Formula; Space group; Functional; Result
NH4NbO(C2O4)2·4H2O; P21/m, No. 11; r²SCAN+rVV10 shifted to the HSE06 gap; "refractive index at 589 nm for light polarized at 41° to a 1.60; n(589 nm) at 30° from c 1.64; b-axis refractive index at 589 nm 1.80"
C19H19FeN; P21, No. 4; r²SCAN+rVV10 shifted to the HSE06 gap; "RI (long-wavelength limit) 1.76; electronic contribution to the dielectric constant 3.11; RI at 589 nm 1.80; Δn(λ → ∞) 0.119; optical birefringence at 589 nm 0.136; Abbe's number 32"
Cu2ZrTeSe2; C2/m, No. 12; DFT-r2SCAN; VB1–VB2 splitting 0.14 eV
C16H16N2O5Zn; P-1, No. 2; r²SCAN+rVV10; "effective mass of electrons at an angle of 11° to the crystallographic a axis 20 m_e; electron effective mass at 23° from the b axis 36 m_e"
Ba2Ag4GaSn3; P-4m2, No. 115; DFT-r2SCAN; cell volume per atom 26 Å^3/atom
CaPd2Au10; Fmmm, No. 69; DFT-r2SCAN; "ωp 5.03 eV; root mean square (RMS) electron velocity on the Fermi surface 7.85 ×10⁵ m/s; ρ0λ product 16.2 ×10⁻¹⁶ Ω m²; smallest intraband plasma frequency 4.39 eV; Drude plasma energy (maximum over directions) 5.41 eV; resistivity scaling figure of merit ρλ for the best axis 14.5 ×10⁻¹⁶ Ω m²"
LaAgIn3; I4mm, No. 107; DFT-r2SCAN; N(EF) 0.25 per eV per atom
6R-CaSi2; R-3m, No. 166; DFT-r2SCAN; "ωp 2.64 eV; root mean square (RMS) electron velocity on the Fermi surface 6.26 ×10⁵ m/s; ρ0λ product 46.0 ×10⁻¹⁶ Ω m²; smallest intraband plasma frequency 2.27 eV; Drude plasma energy (maximum over directions) 2.80 eV; resistivity scaling figure of merit ρλ for the best axis 38.1 ×10⁻¹⁶ Ω m²"